First-principles data

* hexagonal AgMg₃ [P6₃/mmc]: LDA (remark: doubtful: it includes the strain energy of another functional's geometry) E_form -0.13 eV atom⁻¹
* WMoS₂Se₂, free-standing 2D crystal, both in-plane lattice constants changed by +1.6%: HSE06 EA 3.88 eV
* monoclinic IrPt₂PdSi₄ [Pm], under biaxial strain of +1% in the (001) plane: r²SCAN lattice parameter a 5.579 Å, unit cell dimension b 3.597 Å, c-axis lattice parameter 5.960 Å, mass density 11.12 g/cm3, average nearest-neighbour interatomic distance 2.414 Å, minimum distance from Pd to its nearest neighbors 2.418 Å
* CrTaO4 [I41md], spins ferromagnetic: PBE0 largest single-site spin moment (m_max) 2.882 μ_B
* trigonal Ga₄Te₂SeS [P3m1]: r2SCAN+D3(BJ)-ATM+SOC average volume per atom 26.9 Å³ per atom
* trigonal Zr₂InS₃ [P3̄m1]: PBE density of states N(E) averaged over approximately E_F ± 0.2 eV 0.477 states/eV per atom
* orthorhombic In₂GaAs₂Sb [Imm2]: LDA E_form -0.20 eV atom⁻¹
* orthorhombic Pb₂ZrTiO₆ [Pmm2], under biaxial strain of -1% in the (100) plane: PBEsol lattice parameter a 4.034 Å, unit cell dimension b 7.855 Å, c-axis lattice parameter 4.221 Å, mass density 8.063 g/cm3, average nearest-neighbour interatomic distance 2.030 Å, minimum distance from O to its nearest neighbors 1.769 Å